Simulation summary

Calculations on a Ga atom (bonded to 4 O; 3.89 Å from the defect) at interstitial H (charge -1; as a hydroxyl; nearest metals Ga at 2.4 Å, Ga at 2.4 Å, Ga at 2.5 Å, In at 2.6 Å and Ga at 3.1 Å) in amorphous In-Ga oxide (In:Ga = 1:2) with DFT (r2SCAN) (remark: not checked against measurements; a learned potential made the glass; metals trap two of the electrons, and in HSE06 such forms are almost never as stable as charge +1; includes a lasting rearrangement of the glass; without the cell's charged background, about 0.2 eV higher per unit of positive charge; with the core hole its sign may differ) yield an initial-state Ga 1s binding-energy shift (relative to its element's mean in the defect-free film) of -0.12 eV and an initial-state Ga 1s binding-energy shift (relative to the same atom without the defect) of -0.31 eV.

With DFT (r2SCAN), we obtain for a Ga atom (bonded to 4 O; 3.63 Å from the defect) at an O vacancy (charge +2; the missing O was bonded to 2 Ga and 2 Zn; nearest metals Zn at 2.1 Å, Ga at 2.5 Å, Zn at 2.5 Å, Ga at 3.3 Å and Ga at 3.3 Å) in amorphous In-Ga-Zn oxide (In:Ga:Zn = 1:3:6) (remark: not checked against measurements; a learned potential made the glass; includes a lasting rearrangement of the glass; without the cell's charged background, about 0.2 eV higher per unit of positive charge; with the core hole its sign may differ) an initial-state Ga 1s binding-energy shift (relative to its element's mean in the defect-free film) of 0.03 eV and an initial-state Ga 1s binding-energy shift (relative to the same atom without the defect) of 0.01 eV.

With DFT (r2SCAN), we obtain for a Ga atom (bonded to 4 O; 3.34 Å from the defect) at an O vacancy (charge +2; the missing O was bonded to 4 Zn; nearest metals Zn at 2.2 Å, Zn at 2.5 Å, Zn at 2.6 Å, Ga at 3.3 Å and Ga at 3.6 Å) in amorphous 1:1:2 indium-gallium-zinc oxide (remark: not checked against measurements; a learned potential made the glass; without the cell's charged background, about 0.2 eV higher per unit of positive charge; with the core hole its sign may differ) an initial-state Ga 1s binding-energy shift (relative to its element's mean in the defect-free film) of 0.27 eV and an initial-state Ga 1s binding-energy shift (relative to the same atom without the defect) of 0.12 eV.

Calculations on a Ga atom (bonded to 4 O; to 5 O without the defect; 2.89 Å from the defect) at an O vacancy holding two H (charge 0; as two H on metals; the missing O was bonded to 3 Ga; nearest metals Ga at 1.7 Å, Ga at 2.1 Å, Ga at 2.9 Å, Ga at 3.2 Å and Ga at 3.5 Å) in amorphous Ga2O3 with DFT (r2SCAN) (remark: not checked against measurements; a learned potential made the glass; with the core hole its sign may differ) yield an initial-state Ga 1s binding-energy shift (relative to its element's mean in the defect-free film) of 0.65 eV and an initial-state Ga 1s binding-energy shift (relative to the same atom without the defect) of 0.39 eV.

Calculations on a Ga atom (bonded to 4 O and 1 H; to 4 O without the defect; 1.92 Å from the defect) at interstitial H (charge -1; as H on metal; nearest metals Ga at 1.6 Å, Ga at 1.9 Å, Zn at 3.1 Å, In at 3.1 Å and Ga at 3.4 Å) in amorphous 2:1:2 indium-gallium-zinc oxide with DFT (r2SCAN) (remark: not checked against measurements; a learned potential made the glass; usually not the lowest form at this charge; includes a lasting rearrangement of the glass; without the cell's charged background, about 0.2 eV higher per unit of positive charge; with the core hole its sign may differ) yield an initial-state Ga 1s binding-energy shift (relative to its element's mean in the defect-free film) of 0.12 eV and an initial-state Ga 1s binding-energy shift (relative to the same atom without the defect) of -0.02 eV.

With DFT (r2SCAN), we obtain for a Ga atom (bonded to 5 O; 3.97 Å from the defect) at interstitial H (charge +1; as a hydroxyl; nearest metals Ga at 2.5 Å, Zn at 2.6 Å, Zn at 2.8 Å, In at 2.9 Å and In at 2.9 Å) in amorphous 2:3:1 indium-gallium-zinc oxide (remark: not checked against measurements; a learned potential made the glass; without the cell's charged background, about 0.2 eV higher per unit of positive charge; with the core hole its sign may differ) an initial-state Ga 1s binding-energy shift (relative to its element's mean in the defect-free film) of 0.20 eV and an initial-state Ga 1s binding-energy shift (relative to the same atom without the defect) of -0.02 eV.

Calculations on a Ga atom (with a share of the trapped electrons; neighbours O at 1.87, 1.89 and 1.96 Å; nearest metal Zn at 2.37 Å; 2.72 Å from the defect) at an O vacancy holding one H (charge -1; as H on metal; the missing O was bonded to 1 Ga and 2 Zn; nearest metals Zn at 1.5 Å, Zn at 2.1 Å, Ga at 2.7 Å, Ga at 2.9 Å and Ga at 3.4 Å) in amorphous oxide of Ga and Zn in the atomic ratio 1:1 with DFT (r2SCAN) (remark: not checked against measurements; a learned potential made the glass; metals trap two of the electrons; without the cell's charged background, about 0.2 eV higher per unit of positive charge; with the core hole its sign may differ) yield an initial-state Ga 1s binding-energy shift (relative to its element's mean in the defect-free film) of -0.58 eV and an initial-state Ga 1s binding-energy shift (relative to the same atom without the defect) of -0.48 eV.

Calculations on a Ga atom (bonded to 4 O; 3.69 Å from the defect) at an O vacancy holding two H (charge +2; as one H on metal and a hydroxyl; the missing O was bonded to 4 In; nearest metals In at 2.1 Å, In at 2.5 Å, In at 2.6 Å, In at 3.1 Å and In at 3.7 Å) in amorphous In-Ga-Zn oxide (In:Ga:Zn = 3:1:1) with DFT (r2SCAN) (remark: not checked against measurements; a learned potential made the glass; without the cell's charged background, about 0.2 eV higher per unit of positive charge; with the core hole its sign may differ) yield an initial-state Ga 1s binding-energy shift (relative to its element's mean in the defect-free film) of 0.43 eV and an initial-state Ga 1s binding-energy shift (relative to the same atom without the defect) of 0.06 eV.

Calculations on a Ga atom (bonded to 4 O; 3.90 Å from the defect) at interstitial H (charge -1; as H on metal; nearest metals Ga at 1.7 Å, Ga at 1.8 Å, Ga at 2.8 Å, Ga at 3.0 Å and Ga at 3.6 Å) in amorphous Ga-Zn oxide (Ga:Zn = 5:1) with DFT (r2SCAN) (remark: not checked against measurements; a learned potential made the glass; usually not the lowest form at this charge; includes a lasting rearrangement of the glass; without the cell's charged background, about 0.2 eV higher per unit of positive charge; with the core hole its sign may differ) yield an initial-state Ga 1s binding-energy shift (relative to its element's mean in the defect-free film) of 0.36 eV and an initial-state Ga 1s binding-energy shift (relative to the same atom without the defect) of 0.01 eV.

With DFT (r2SCAN), we obtain for a Ga atom (bonded to 4 O; 3.71 Å from the defect) at an O vacancy holding one H (charge +1; as H on metal; the missing O was bonded to 1 In, 2 Ga and 1 Zn; nearest metals Ga at 1.8 Å, In at 2.3 Å, Ga at 2.8 Å, Zn at 2.9 Å and Zn at 3.2 Å) in amorphous 1:4:1 indium-gallium-zinc oxide (remark: not checked against measurements; a learned potential made the glass; without the cell's charged background, about 0.2 eV higher per unit of positive charge; with the core hole its sign may differ) an initial-state Ga 1s binding-energy shift (relative to its element's mean in the defect-free film) of 0.40 eV and an initial-state Ga 1s binding-energy shift (relative to the same atom without the defect) of 0.18 eV.

Calculations on a Ga atom (with a share of the trapped electrons; neighbours O at 1.89, 1.90 and 1.94 Å; nearest metal In at 2.66 Å; 1.97 Å from the defect) at an O vacancy holding one H (charge -1; as H on metal; the missing O was bonded to 1 In and 2 Ga; nearest metals Ga at 2.0 Å, Ga at 2.2 Å, In at 2.3 Å, In at 2.8 Å and In at 3.5 Å) in amorphous oxide of In and Ga in the atomic ratio 1:1 with DFT (r2SCAN) (remark: not checked against measurements; a learned potential made the glass; metals trap two of the electrons, and in HSE06 such forms are almost never as stable as charge +1; includes a lasting rearrangement of the glass; without the cell's charged background, about 0.2 eV higher per unit of positive charge; with the core hole its sign may differ) yield an initial-state Ga 1s binding-energy shift (relative to its element's mean in the defect-free film) of 0.00 eV and an initial-state Ga 1s binding-energy shift (relative to the same atom without the defect) of 0.15 eV.

With DFT (r2SCAN), we obtain for a Ga atom (bonded to 4 O; 2.93 Å from the defect) at interstitial H (charge -1; as H on metal; nearest metals Zn at 1.6 Å, Zn at 2.0 Å, Zn at 2.4 Å, Ga at 2.5 Å and Ga at 2.9 Å) in amorphous Ga-Zn oxide (Ga:Zn = 1:2) (remark: not checked against measurements; a learned potential made the glass; usually not the lowest form at this charge; includes a lasting rearrangement of the glass; without the cell's charged background, about 0.2 eV higher per unit of positive charge; with the core hole its sign may differ) an initial-state Ga 1s binding-energy shift (relative to its element's mean in the defect-free film) of -0.67 eV and an initial-state Ga 1s binding-energy shift (relative to the same atom without the defect) of 0.00 eV.

Calculations on a Ga atom (neighbours O at 1.97, 1.99, 2.00 and 2.00 Å; H at 1.57 Å; nearest metal Ga at 2.99 Å; 1.57 Å from the defect) at interstitial H (charge -1; as H on metal; nearest metals Ga at 1.6 Å, Ga at 2.7 Å, Ga at 2.9 Å, Zn at 3.2 Å and Zn at 3.4 Å) in amorphous 1:2:1 indium-gallium-zinc oxide with DFT (r2SCAN) (remark: not checked against measurements; a learned potential made the glass; usually not the lowest form at this charge; without the cell's charged background, about 0.2 eV higher per unit of positive charge; with the core hole its sign may differ) yield an initial-state Ga 1s binding-energy shift (relative to its element's mean in the defect-free film) of 0.08 eV and an initial-state Ga 1s binding-energy shift (relative to the same atom without the defect) of -0.41 eV.

With DFT (r2SCAN), we obtain for a Ga atom (bonded to 4 O; 2.65 Å from the defect) at interstitial H (charge -1; as H on metal; nearest metals Zn at 1.6 Å, Ga at 2.2 Å, Ga at 2.6 Å, Ga at 3.0 Å and Zn at 3.1 Å) in amorphous 1:1:4 indium-gallium-zinc oxide (remark: not checked against measurements; a learned potential made the glass; usually not the lowest form at this charge; includes a lasting rearrangement of the glass; without the cell's charged background, about 0.2 eV higher per unit of positive charge; with the core hole its sign may differ) an initial-state Ga 1s binding-energy shift (relative to its element's mean in the defect-free film) of 0.14 eV and an initial-state Ga 1s binding-energy shift (relative to the same atom without the defect) of -0.04 eV.

With DFT (r2SCAN), we obtain for a Ga atom (bonded to 4 O; 2.92 Å from the defect) at interstitial H (charge -1; as H on metal; nearest metals Ga at 1.6 Å, Zn at 1.8 Å, Ga at 2.9 Å, Ga at 3.2 Å and In at 3.4 Å) in amorphous 3:2:1 indium-gallium-zinc oxide (remark: not checked against measurements; a learned potential made the glass; usually not the lowest form at this charge; without the cell's charged background, about 0.2 eV higher per unit of positive charge; with the core hole its sign may differ) an initial-state Ga 1s binding-energy shift (relative to its element's mean in the defect-free film) of -0.20 eV and an initial-state Ga 1s binding-energy shift (relative to the same atom without the defect) of -0.16 eV.

With DFT (r2SCAN), we obtain for a Ga atom (bonded to 4 O; 3.57 Å from the defect) at an O vacancy (charge 0; the missing O was bonded to 4 Zn; nearest metals Zn at 1.5 Å, Zn at 1.7 Å, Zn at 2.4 Å, Zn at 2.9 Å and Zn at 3.0 Å) in amorphous oxide of Ga and Zn in the atomic ratio 1:5 (remark: not checked against measurements; a learned potential made the glass; includes a lasting rearrangement of the glass; with the core hole its sign may differ) an initial-state Ga 1s binding-energy shift (relative to its element's mean in the defect-free film) of 0.28 eV and an initial-state Ga 1s binding-energy shift (relative to the same atom without the defect) of 0.18 eV.

With DFT (r2SCAN), we obtain for a Ga atom (bonded to 5 O; 3.77 Å from the defect) at an O vacancy (charge 0; the missing O was bonded to 1 In and 2 Ga; nearest metals Ga at 1.5 Å, In at 1.8 Å, Ga at 2.3 Å, Ga at 3.2 Å and Ga at 3.4 Å) in amorphous In-Ga oxide (In:Ga = 1:5) (remark: not checked against measurements; a learned potential made the glass; with the core hole its sign may differ) an initial-state Ga 1s binding-energy shift (relative to its element's mean in the defect-free film) of -0.21 eV and an initial-state Ga 1s binding-energy shift (relative to the same atom without the defect) of 0.03 eV.

With DFT (r2SCAN), we obtain for a Ga atom (bonded to 4 O; 2.32 Å from the defect) at interstitial H (charge -1; as H on metal; nearest metals In at 1.9 Å, In at 1.9 Å, Ga at 2.3 Å, In at 3.2 Å and Ga at 3.3 Å) in amorphous oxide of In and Ga in the atomic ratio 2:1 (remark: not checked against measurements; a learned potential made the glass; usually not the lowest form at this charge; without the cell's charged background, about 0.2 eV higher per unit of positive charge; with the core hole its sign may differ) an initial-state Ga 1s binding-energy shift (relative to its element's mean in the defect-free film) of 0.41 eV and an initial-state Ga 1s binding-energy shift (relative to the same atom without the defect) of 0.13 eV.

With DFT (r2SCAN), we obtain for a Ga atom (bonded to 4 O; 3.52 Å from the defect) at interstitial H (charge +1; as a hydroxyl; nearest metals Ga at 2.4 Å, Zn at 2.5 Å, In at 2.9 Å, Zn at 3.0 Å and Ga at 3.3 Å) in melt-quenched amorphous InGaZnO4 (quench rate 3 K/ps) (remark: not checked against measurements; a learned potential made the glass; without the cell's charged background, about 0.2 eV higher per unit of positive charge; with the core hole its sign may differ) an initial-state Ga 1s binding-energy shift (relative to its element's mean in the defect-free film) of -0.16 eV and an initial-state Ga 1s binding-energy shift (relative to the same atom without the defect) of -0.01 eV.